{"compound": "ZnGeO₂", "system": "2D form", "method": "DFT-PBE", "remark": "doubtful", "electron affinity (EA) [eV]": 3.2}
{"compound": "LiIO3", "space_group": "P63", "system": "Si substituting for I, 1 in 6", "method": "DFT-PBE", "cell parameter a [Å]": 5.443, "cell parameter along the c axis [Å]": 5.276, "mean dopant–neighbour distance over the 3 closest atoms [Å]": 1.585, "volumetric strain based on volume per atom [%]": -2.895}
{"compound": "layered LiCoO₂", "system": "tin-on-cobalt substitution (Sn_{Co}), (0001)-oriented, in-plane biaxial strain of +2%, 1 of 13 sites doped", "method": "DFT-r2SCAN", "calculated width of the largest electronic gap close to EF [eV]": 1.507, "calculated E_LUMO − E_HOMO [eV]": 0.000}
{"compound": "Sc₂MgO₄", "space_group": "Fd-3m, no. 227", "method": "MACE-MPA-0 (machine-learned potential)", "volume per atom [A^3/atom]": 12}
{"compound": "TiCoNi₂Al₂ (010)", "space_group": "Amm2, no. 38", "system": "6.1 Å thick film", "method": "DFT-r2SCAN", "remark": "doubtful: the cell's symmetry or starting geometry may have kept it from a lower structure", "height difference between the highest and lowest nuclei in the film [Å]": 4.289}
{"compound": "HfZrO4", "space_group": "P-4m2", "system": "N substituting for O (next to 2 Hf), 1 in 16", "method": "DFT-PBE", "net magnetic moment of the simulation cell (spin only) [μ_B]": 1}
{"compound": "PtPdSi", "space_group": "Amm2", "method": "PET-OMat-S (machine-learned potential)", "formation enthalpy [eV atom⁻¹]": -0.7}
{"compound": "rhombohedral graphite (C)", "system": "substitutional boron impurity (B_{C}), doped with 3.12% boron", "method": "DFT-r2SCAN", "calculated width of the largest electronic gap close to EF [eV]": 0.264, "calculated E_LUMO − E_HOMO [eV]": 0.000, "observed": "undoped C (phase not stated): band gap = 5.4 eV"}
{"compound": "SnSi7", "space_group": "P3m1", "system": "Mg substituting for Si (site 1 of 7), 1 in 28", "method": "DFT-PBE", "average DOS within approximately ±0.4 eV of the Fermi level [states/eV per atom]": 0.160}
{"compound": "Sr₃ZrHfSnO₉", "space_group": "Amm2, no. 38", "method": "HSE06@PBE", "calculated band gap [eV]": 5.7}
{"compound": "ordered Mg₀.₅Cd₀.₅Cr₂Se₄", "space_group": "F-43m, no. 216", "method": "r2SCAN0", "remark": "doubtful: it includes the strain energy of another functional's geometry", "ΔE_mix vs. Fd-3m CdCr₂Se₄ and Fd-3m MgCr₂Se₄ [meV atom⁻¹]": 0.347}
{"compound": "TiWN₂", "space_group": "Cm, no. 8", "system": "neutral tungsten antisite on the titanium site (W_{Ti}) (site 2 of 2), 24-site supercell", "method": "DFT-PBE", "average DOS within approximately ±0.4 eV of the Fermi level [states/eV per atom]": 0.209}